crystal  symmetry  system  theory  remark  specific surface energy [J/m^2]
PtBi2  I4/mmm, tetragonal  (100) facet, 6.8 Å thick film  DFT-PBEsol  -  0.71
Ga2Ge2O7  C2/c, monoclinic  (001) facet, 9.3 Å thick film  SevenNet-l3i5 (machine-learned potential)  -  0.84
NiZnAs2Te2  Pmn21  (100) surface, 8.7 Å film  DFT (LDA)  -  0.25
ThRh2Si2  I4/mmm  (100) surface, 6.1 Å film  r2SCAN+SOC  doubtful: it includes the strain energy of another functional's geometry  2.00
B20 RhSn  -  (001) facet, 5.1 Å thick film  DFT-r2SCAN  -  1.05
ordered Hf0.5Ti1.5N  Amm2, orthorhombic  (010) facet, 10.4 Å thick film  PET-MAD-S 1.6 (machine-learned potential)  -  2.33
RuCoAl2  P4/mmm  (110) surface, 10.3 Å film  DFT-PBE  doubtful: it includes the strain energy of another functional's geometry  2.17
Ni3Sn4  C2/m, monoclinic  (001) facet, 10.2 Å thick film  DFT-r2SCAN  doubtful: it includes the strain energy of another functional's geometry  0.98